Simulation summary

r2SCAN+rVV10 gives Ir_{In} in ordered In₀.₇₅Al₀.₂₅As in P4̄3m (ordered alloy) (remark: this charge state isn't settled) a closest iridium–arsenic distance, charge state 0 of 2.42 Å, a displacement of Ir from the lattice site in charge state 0 of 0.01 Å, a closest iridium–arsenic distance, charge state -1 of 2.41 Å and a displacement of Ir from the lattice site in charge state -1 of 0.22 Å.